First-principles data

compound; case; functional; remark; result
reaction MoH2(EtCp)2* → MoH2(cyclo[C(CH2CH2)CHCHCHCH])(EtCp)* + H* on Mo(110) precovered with 1.7 (EtCp) per nm²; periodic surface cell of 1.75 square nanometres; optB88-vdW//rev-vdW-DF2; "the same calculation in rev-vdW-DF2 missed its lab check on clean surfaces' barriers; an adsorbate's ring lies on the surface, and has nearly left its metal"; forward activation barrier from the adsorbed reactant 1.33 eV
surface reaction SiH3N(CH3)2* → SiH2N(CH3)2* + H* over Si-terminated CoSi2(111) with a preadsorbed cyclopentadienyl density of 4.0 per nm²; periodic surface cell of 1.49 square nanometres; r2SCAN+rVV10//rev-vdW-DF2; "the same calculation in rev-vdW-DF2 missed its lab check on clean surfaces' barriers; an adsorbed state may be short-lived; the layer has a lower arrangement that the search missed; the saddle has no imaginary mode on a rigid slab; the layer rearranges into a higher form than its reference, and a lower one may exist"; forward activation barrier from the adsorbed reactant 1.11 eV
AlH(CH3)2* → Al(CH3)2* + H* on Cl-precovered, Al-terminated RuAl(100) (5.6 Cl/nm²); periodic surface cell of 1.07 square nanometres; r2SCAN+rVV10//rev-vdW-DF2; "the same calculation in rev-vdW-DF2 missed its lab check on clean surfaces' barriers; the barrier may be too high, as the path starts above the reactants' lowest state; the search may have missed a lower arrangement of the layer"; "forward activation barrier from the adsorbed reactant 1.08 eV; reverse reaction barrier with respect to separately adsorbed products 1.24 eV; saddle-point energy with respect to the gaseous reactant -1.68 eV; ETS(covered) − ETS(clean), both relative to the gas phase -0.73 eV"
decomposition of surface-bound RuF5 to surface-bound RuF4 and F on Ru(0001) with 7.9 coadsorbed NH per nm²; periodic surface cell of 1.02 square nanometres; rev-vdW-DF2; "this method missed its lab check on clean surfaces' barriers; the layer rearranges into a higher form than its reference, and a lower one may exist"; "forward activation barrier from the adsorbed reactant 0.62 eV; saddle-point energy with respect to the gaseous reactant -3.58 eV; ETS(covered) − ETS(clean), both relative to the gas phase 0.57 eV"
CHCCHCCH* → CHCCHCC* + H* on Ir(100); -; optB88-vdW//rev-vdW-DF2; the same calculation in rev-vdW-DF2 missed its lab check; forward activation barrier from the adsorbed reactant 1.03 eV
COOH* dissociating to CO* + OH* on Al/Cu-terminated η2 CuAl(001) in the b < c < a axis convention; -; RPBE//rev-vdW-DF2; -; forward activation barrier from the adsorbed reactant 0.79 eV
PFO* → PF* + O* on Rh(100); -; r2SCAN+rVV10//rev-vdW-DF2; the same calculation in rev-vdW-DF2 missed its lab check; forward activation barrier from the adsorbed reactant 1.22 eV
CCHCHCCHC* decomposition to CHCCHCHC* + C* on Mo/Si-terminated MoSi2 (110) of the tetragonal polymorph; -; r2SCAN+rVV10//rev-vdW-DF2; the same calculation in rev-vdW-DF2 missed its lab check; forward activation barrier from the adsorbed reactant 1.74 eV